{"compound": "ordered Hf0.5Ti0.5Ge0.5Si1.5", "space_group": "C2", "method": "LDA", "density of states within about 0.2 eV of the Fermi level [states/eV per atom]": 0.339}
{"compound": "CaF2-type NiSi2(111)", "system": "6.2 Å film", "method": "PBE", "density of states within about 0.2 eV of the Fermi level [states/eV per atom]": 0.437}
{"compound": "ordered PtGe0.5Si0.5(010)", "space_group": "Pmc21", "system": "18.0 Å film", "method": "LDA", "remark": "doubtful", "density of states within about 0.2 eV of the Fermi level [states/eV per atom]": 0.377}
{"compound": "CoAl", "system": "film, in (100) orientation,, about 8 Å thick (on the ordered crystal's own axes), with Ga for the outermost Al", "method": "PBE", "density of states within about 0.2 eV of the Fermi level [states/eV per atom]": 1.047, "spin polarisation near the Fermi level [%]": -49.05, "largest spin moment on one atom [μB]": 1.274}
{"compound": "PdNiGe(001)", "space_group": "P4/nmm", "system": "12.6 Å film", "method": "PBEsol", "density of states within about 0.2 eV of the Fermi level [states/eV per atom]": 0.197}
{"compound": "PdNi3(010)", "space_group": "P21/m", "system": "7.2 Å film", "method": "PBEsol", "density of states within about 0.2 eV of the Fermi level [states/eV per atom]": 1.725, "spin polarisation near the Fermi level [%]": -79.65, "largest spin moment on one atom [μB]": 0.774}
{"compound": "BaPb3(0001)", "space_group": "R-3m", "system": "5.7 Å film", "method": "PBE", "density of states within about 0.2 eV of the Fermi level [states/eV per atom]": 0.448}
{"compound": "NiFe(100)", "space_group": "Pmmn", "system": "3.8 Å film", "method": "PBEsol", "density of states within about 0.2 eV of the Fermi level [states/eV per atom]": 1.095, "spin polarisation near the Fermi level [%]": -70.47, "largest spin moment on one atom [μB]": 2.921}
{"compound": "Al", "system": "film, in (10-10) orientation,, about 7 Å thick, with Ni for the outermost Al", "method": "PBE", "remark": "doubtful", "density of states within about 0.2 eV of the Fermi level [states/eV per atom]": 0.383}
{"compound": "RhPt(11-20)", "space_group": "R-3m", "system": "9.7 Å film", "method": "BLYP", "density of states within about 0.2 eV of the Fermi level [states/eV per atom]": 1.928}
{"compound": "AlCu(110)", "space_group": "P4/mmm", "system": "11.8 Å film", "method": "PBEsol", "density of states within about 0.2 eV of the Fermi level [states/eV per atom]": 0.344}
{"compound": "TiS", "system": "film, in (11-20) orientation,, about 11 Å thick", "method": "PBEsol", "density of states within about 0.2 eV of the Fermi level [states/eV per atom]": 0.819}